Computed values

We ran ωB97M-V/SMD//B3LYP-D4 on the aqueous cleavage of the Y-O bond of Y(OH)F(H2O)-OY(OH)2(H2O) (a cluster model of Y2O3) by OH⁻ (3 further explicit waters, etchant at 1 mol/L, hydrolysis) (remark: this method missed its lab check; the change with temperature is unreliable; the metal has fewer neighbors than in many solids, so may react far more easily than its film; the metal may hold too few waters; ωB97M-V's barriers on metals are below measured ones; forms with a further bridge, which can be much lower, were left out) and found that its Gibbs free energy barrier at 80 °C (largest rise from the reactants or any preceding minimum) is 34.4 kJ mol⁻¹ and its common logarithm of the transition-state theory (TST) rate per bond per second in 1 molar etchant at 80 °C is 7.8.